First-principles data

Calculations on substitutional Ir on the Si site (IrSi) in alpha-quartz silica (charge -3, spin 1, about C1 symmetry, nucleus: O with 2 Si at 1.61 Å, 3.37 Å from the atom with the most spin) with DD-PBE0 on HSE06 geometries (remark: the ground state is unsure) yield an isotropic part of the ¹⁷O hyperfine tensor of -4.18 MHz, a ¹⁷O anisotropic HFCC A_aniso (A∥ = A_iso + 2A_aniso) of -0.76 MHz, a ¹⁷O nuclear quadrupole coupling e²Qq/h of -5.85 MHz and a Voronoi spin population of the atom of 0.019 electrons.
With HSE06, we obtain for substitutional Co on the Ga site (CoGa) in InGaZnO4 (IGZO) (space group P2/m) (Ga and Zn ordered in rows, charge 0, spin 2, about Cs symmetry, nucleus: O with 1 Co at 1.98 Å and 3 In at 2.20 to 2.22 Å, 1.98 Å from the atom with the most spin) an isotropic part of the ¹⁷O hyperfine tensor of -15.6 MHz, a ¹⁷O anisotropic HFCC A_aniso (A∥ = A_iso + 2A_aniso) of -3.70 MHz, a ¹⁷O nuclear quadrupole coupling e²Qq/h of -0.91 MHz, an EFG asymmetry parameter η of 0.37, a Voronoi spin population of the atom of 0.115 electrons and a local s-channel spin population (PAW-sphere projection) of 0.008 electrons.
Calculations on N on O's site next to N on O's site in monoclinic HfO2 (space group P21/c) (charge -1, spin 1/2, on the O site with 4 Hf at a mean 2.20 Å and the O site with 4 Hf at a mean 2.20 Å, about Ci symmetry, nucleus: O with 3 Hf at 2.03 to 2.11 Å, 2.94 Å from the atom with the most spin, mean of 2 alike) with PBEsol on HSE06 geometries (remark: this charge is never the stable one) yield an isotropic part of the ¹⁷O hyperfine tensor of -2.34 MHz, a ¹⁷O anisotropic HFCC A_aniso (A∥ = A_iso + 2A_aniso) of -1.33 MHz, a ¹⁷O nuclear quadrupole coupling e²Qq/h of -0.56 MHz and a Voronoi spin population of the atom of 0.007 electrons.
Calculations on a missing Ga atom (VGa) in β-gallium oxide (space group C2/m) (charge +1, spin 1, on the Ga site with 4 O at a mean 1.84 Å, about C1 symmetry, nucleus: O with 1 O at 1.31 Å and 1 Ga at 1.99 Å, 5.6 Å from the atom with the most spin) with HSE06 (remark: a lower, rearranged state exists; the state is in doubt) yield an isotropic part of the ¹⁷O hyperfine tensor of -19.7 MHz, a ¹⁷O anisotropic HFCC A_aniso (A∥ = A_iso + 2A_aniso) of -34.7 MHz, a ¹⁷O nuclear quadrupole coupling e²Qq/h of -13.8 MHz, an EFG asymmetry parameter η of 0.58, a Voronoi spin population of the atom of 0.387 electrons and a local s-channel spin population (PAW-sphere projection) of 0.007 electrons.
Calculations on substitutional Fe on the Al site (FeAl) in α-alumina (space group R-3c) (charge +1, spin 1, about C1 symmetry, nucleus: O with 3 Al at 1.89 to 2.01 Å and 1 Fe at 1.91 Å, 1.91 Å from the atom with the most spin) with DD-PBE0 on HSE06 geometries yield an isotropic part of the ¹⁷O hyperfine tensor of 0.01 MHz, a ¹⁷O anisotropic HFCC A_aniso (A∥ = A_iso + 2A_aniso) of 3.82 MHz, a ¹⁷O nuclear quadrupole coupling e²Qq/h of -4.36 MHz and a Voronoi spin population of the atom of -0.022 electrons.
Calculations on Fe on In's site in bixbyite In2O3 (space group Ia-3) (charge +2, spin 3/2, on the In site with 6 O at a mean 2.18 Å, about S6 symmetry, nucleus: O with 4 In at 2.11 to 2.25 Å, 4.02 Å from the atom with the most spin, mean of 6 alike) with PBEsol on HSE06 geometries yield an isotropic part of the ¹⁷O hyperfine tensor of -0.50 MHz, a ¹⁷O anisotropic HFCC A_aniso (A∥ = A_iso + 2A_aniso) of -0.55 MHz, a ¹⁷O nuclear quadrupole coupling e²Qq/h of 1.67 MHz and a Voronoi spin population of the atom of 0.007 electrons.
Calculations on Ga on Ti's site in rutile TiO2 (space group P42/mnm) (charge +1, spin 1, about Cs symmetry, nucleus: O with 1 Ga at 2.02 Å and 2 Ti at 2.12 to 2.13 Å, with the most spin, mean of 2 alike) with DD-PBE0 on HSE06 geometries yield an isotropic part of the ¹⁷O hyperfine tensor of -19.9 MHz, a ¹⁷O anisotropic HFCC A_aniso (A∥ = A_iso + 2A_aniso) of -60.8 MHz, a ¹⁷O nuclear quadrupole coupling e²Qq/h of -12.5 MHz and a Voronoi spin population of the atom of 0.812 electrons.
Calculations on the H–N complex (H_i–N_O) in baddeleyite (zirconia) (charge -1, spin 1/2, on the O site with 3 Zr at a mean 2.09 Å, about C1 symmetry, nucleus: O with 4 Zr at 2.14 to 2.28 Å, 2.21 Å from the atom with the most spin) with PBEsol on HSE06 geometries (remark: this charge is never the stable one) yield an isotropic part of the ¹⁷O hyperfine tensor of 1.99 MHz, a ¹⁷O anisotropic HFCC A_aniso (A∥ = A_iso + 2A_aniso) of -4.37 MHz, a ¹⁷O nuclear quadrupole coupling e²Qq/h of -0.40 MHz and a Voronoi spin population of the atom of 0.056 electrons.
With DD-PBE0 on HSE06 geometries, we obtain for the vacancy–F complex (VN–FO) in sinoite (disilicon dinitride oxide) (charge +1, spin 1/2, about C1 symmetry, nucleus: O with 2 Si at 1.61 to 1.63 Å, 1.61 Å from the atom with the most spin) (remark: this charge is never the stable one) an isotropic part of the ¹⁷O hyperfine tensor of -22.2 MHz, a ¹⁷O anisotropic HFCC A_aniso (A∥ = A_iso + 2A_aniso) of -6.31 MHz, a ¹⁷O nuclear quadrupole coupling e²Qq/h of -5.30 MHz and a Voronoi spin population of the atom of 0.037 electrons.
Calculations on an O interstitial defect (O_i) in 4H-silicon carbide (4H polytype, charge -1, spin 1/2, about Cs symmetry, nucleus: O with 1 C at 1.41 Å and 2 Si at 1.63 to 2.01 Å, part of the defect, 1.63 Å from the atom with the most spin) with HSE06 (remark: this charge is never the stable one; probably depends on the cell's size) yield an isotropic part of the ¹⁷O hyperfine tensor of -41.5 MHz, a ¹⁷O anisotropic HFCC A_aniso (A∥ = A_iso + 2A_aniso) of -0.36 MHz, a ¹⁷O nuclear quadrupole coupling e²Qq/h of -8.75 MHz, an EFG asymmetry parameter η of 0.46, a Voronoi spin population of the atom of 0.010 electrons and a local s-channel spin population (PAW-sphere projection) of 0.004 electrons.
With PBEsol on HSE06 geometries, we obtain for a missing Si atom (VSi) in HfSiO4 (hafnium silicate) (space group I4_1/amd) (charge +1, spin 3/2, about Cs symmetry, nucleus: O with 1 O at 1.31 Å and 2 Hf at 2.15 to 2.79 Å, 5.59 Å from the atom with the most spin) (remark: this charge is never the stable one; a lower, rearranged state exists; the state is in doubt; the ground state is unsure) an isotropic part of the ¹⁷O hyperfine tensor of -6.39 MHz, a ¹⁷O anisotropic HFCC A_aniso (A∥ = A_iso + 2A_aniso) of -26.1 MHz, a ¹⁷O nuclear quadrupole coupling e²Qq/h of -13.2 MHz and a Voronoi spin population of the atom of 0.456 electrons.
Calculations on substitutional Fe on the Hf site (FeHf) in HfZrO4 (HZO) (space group Pc) (polar orthorhombic phase, Hf and Zr in alternate (001) planes, charge +2, spin 2, about C1 symmetry, nucleus: O with 1 Fe at 1.83 Å and 2 Zr at 2.14 to 2.22 Å, 1.83 Å from the atom with the most spin) with PBEsol on HSE06 geometries (remark: a lower, rearranged state exists; the ground state is unsure) yield an isotropic part of the ¹⁷O hyperfine tensor of -3.41 MHz, a ¹⁷O anisotropic HFCC A_aniso (A∥ = A_iso + 2A_aniso) of 3.69 MHz, a ¹⁷O nuclear quadrupole coupling e²Qq/h of -5.65 MHz and a Voronoi spin population of the atom of 0.112 electrons.
With PBEsol on HSE06 geometries, we obtain for substitutional N on the O site (NO) in wurtzite zinc oxide (charge 0, spin 1/2, about Cs symmetry, nucleus: O with 4 Zn at 1.97 to 1.99 Å, 3.16 Å from the atom with the most spin, mean of 2 alike) (remark: its structure isn't quite that of the measured centre) an isotropic part of the ¹⁷O hyperfine tensor of -5.04 MHz, a ¹⁷O anisotropic HFCC A_aniso (A∥ = A_iso + 2A_aniso) of -5.45 MHz, a ¹⁷O nuclear quadrupole coupling e²Qq/h of -0.32 MHz and a Voronoi spin population of the atom of 0.032 electrons.
Calculations on O on N's site next to a vacancy of Al in wurtzite AlN (space group P63mc) (charge 0, spin 1, about Cs symmetry, nucleus: O with 3 Al at 1.82 Å, part of the defect, 3.55 Å from the atom with the most spin) with PBEsol on HSE06 geometries yield an isotropic part of the ¹⁷O hyperfine tensor of 0.88 MHz, a ¹⁷O anisotropic HFCC A_aniso (A∥ = A_iso + 2A_aniso) of 0.06 MHz, a ¹⁷O nuclear quadrupole coupling e²Qq/h of 3.23 MHz and a Voronoi spin population of the atom of 0.001 electrons.